First-principles data

At the HISS level, a C–P defect pair (C_i–P_C) in 4H-SiC (quasi-cubic (k) C site, total magnetic moment 0 μB for q = +3 and 1 μB for q = +2, metastable configuration for q = +3) (remark: it has rearranged away from the named sites; the pair isn't bound at some charges) shows a configuration coordinate displacement ΔQ for the +3/+2 transition of 4.31 amu^½ Å and a largest atomic displacement between the +3 and +2 charge states of 0.92 Å.
At the DFT-HSE06 level, a vacancy–Sn defect pair (Vac_C–Sn_C) in diamond (C) (net spin moment: 1 μB for charge -1, 0 μB for charge -2) shows a configuration coordinate displacement ΔQ for the -1/-2 transition of 0.18 amu^½ Å and a largest atomic displacement between the -1 and -2 charge states of 0.01 Å.
At the HISS level, Au substituting for Zr in monoclinic ZrO2 (overall spin moment 1 μB when the defect charge is +2, 0 μB when it is +1, metastable arrangement when it is +1) shows a configuration coordinate displacement ΔQ for the +2/+1 transition of 2.57 amu^½ Å and a largest atomic displacement between the +2 and +1 charge states of 0.14 Å.
According to DFT-HSE06, a H–Si defect pair (H_i–Si_Al) in alpha-Al2O3 [R-3c] (net spin moment: 0 μB for charge 0, 1 μB for charge -1) has a configuration coordinate displacement ΔQ for the 0/-1 transition of 1.63 amu^½ Å and a largest atomic displacement between the 0 and -1 charge states of 0.15 Å.
At the DFT-HSE06 level, the Ga_Si substitutional defect near the SiO2/Al0.25Ga0.75N interface, polar-face model (interface 2 between Al0.25Ga0.75N (N face, (000-1)) and amorphous SiO2, 5.8 Å into the SiO2, 4 O nearest neighbours) (remark: one site in one model; a metastable level; includes a wider rearrangement of the stack; involves a charge at which the stack's own anions bond to each other; this method missed its lab check; includes rebonding) shows a configuration coordinate displacement ΔQ for the +1/0 transition of 17.1 amu^½ Å.
According to DD-r²SCAN, a S–Pt defect pair (S_Si–Pt_Si) in diamond cubic Si [Fd-3m] (net spin moment: 0 μB for charge +2, 1 μB for charge +1) has a configuration coordinate displacement ΔQ for the +2/+1 transition of 1.45 amu^½ Å and a largest atomic displacement between the +2 and +1 charge states of 0.10 Å.
According to HSE06+D3(BJ), interstitial H near the interface of amorphous HfO2 on monolayer WS2 (6.0 Å into the amorphous HfO2 from interface 1, bonded to 1 O at charge +1, bonded to 2 Hf at charge -1) (remark: one site in one model; one charge is only metastable; not converged with the cell's size; its depth differs with its charge; this method missed its lab check; includes rebonding) has a configuration coordinate displacement ΔQ for the +1/-1 transition of 11.6 amu^½ Å.
According to HISS, Tc substituting for Ti in rutile TiO2 [P42/mnm] (net spin moment: 3 μB for charge 0, 2 μB for charge -1) (remark: depends on the cell's size) has a configuration coordinate displacement ΔQ for the 0/-1 transition of 1.64 amu^½ Å and a largest atomic displacement between the 0 and -1 charge states of 0.12 Å.
According to HISS, Ir substituting for Al in wurtzite AlN [P63mc] (net spin moment: 3 μB for charge -1, 2 μB for charge -2) has a configuration coordinate displacement ΔQ for the -1/-2 transition of 5.05 amu^½ Å and a largest atomic displacement between the -1 and -2 charge states of 0.34 Å.
At the DFT-HSE06 level, N on O's site in HfZrO4 [Pc] (on the O site with 2 Hf + 2 Zr neighbours at a mean 2.19 Å, net spin 0 μB at charge +7 and 1 μB at charge +6, in a metastable form at charge +6) (remark: it has rearranged away from the named sites; one charge is never the lowest (negative U); an unsure charge correction; a lower structure may be missing) shows a configuration coordinate displacement ΔQ for the +7/+6 transition of 2.53 amu^½ Å and a largest atomic displacement between the +7 and +6 charge states of 0.25 Å.
According to DD-r²SCAN, a P–Mg defect pair (P_Si–Mg_Si) in quartz (SiO2) [P3221] (overall spin moment 0 μB when the defect charge is +1, 1 μB when it is 0, metastable arrangement when it is 0) (remark: it has rearranged away from the named sites) has a configuration coordinate displacement ΔQ for the +1/0 transition of 12.33 amu^½ Å and a largest atomic displacement between the +1 and 0 charge states of 1.23 Å.
At the DFT-r2SCAN level, interstitial H next to interstitial O in zinc-blende SiGe [F-43m] (an ordered alloy, net spin 1 μB at charge 0 and 0 μB at charge -1) (remark: one charge is never the lowest (negative U)) shows a configuration coordinate displacement ΔQ for the 0/-1 transition of 3.44 amu^½ Å and a largest atomic displacement between the 0 and -1 charge states of 0.32 Å.
According to DD-r²SCAN, Y on Hf's site next to a vacancy of O in monoclinic HfO2 [P21/c] (on the O site with 3 Hf neighbours at a mean 2.08 Å, net spin 0 μB at charge -1 and 1 μB at charge -2) (remark: the pair isn't bound at some charges) has a configuration coordinate displacement ΔQ for the -1/-2 transition of 2.09 amu^½ Å and a largest atomic displacement between the -1 and -2 charge states of 0.12 Å.
At the HISS level, C substituting for O in hexagonal La2O3 (net spin moment: 2 μB for charge 0, 1 μB for charge -1) shows a configuration coordinate displacement ΔQ for the 0/-1 transition of 2.41 amu^½ Å and a largest atomic displacement between the 0 and -1 charge states of 0.08 Å.
According to DFT-HSE06, arsenic vacancy near the Al2O3/In0.5Ga0.5As(110) interface (0.6 Å into the In0.5Ga0.5As from interface 1, the upper (110) face of In0.5Ga0.5As against Al2O3, at a site bonded to 1 Al + 2 Ga + 1 In) (remark: one site in one model; one charge is only metastable; this method missed its lab check; includes rebonding) has a configuration coordinate displacement ΔQ for the +3/+1 transition of 16.2 amu^½ Å.
According to HISS, a vacancy–Ge defect pair (Vac_Ga–Ge_Ga) in wurtzite GaN (net spin moment: 3 μB for charge +1, 2 μB for charge 0) (remark: the spin is unsure) has a configuration coordinate displacement ΔQ for the +1/0 transition of 1.84 amu^½ Å and a largest atomic displacement between the +1 and 0 charge states of 0.14 Å.